compound  space group  system  theory  remark  net spin magnetisation per cell [μB]  highest spin magnetic moment among all atomic sites [μB]
Cs4Cu2SbBi  Amm2, orthorhombic  neutral Sb vacancy, 32-atom cell  r2SCAN+D3(BJ)  -  0.987  0.035
Au2AgCsSe2  C2/m, monoclinic  neutral Se antisite on the Ag site, 36-atom cell  LDA  doubtful  0.496  0.196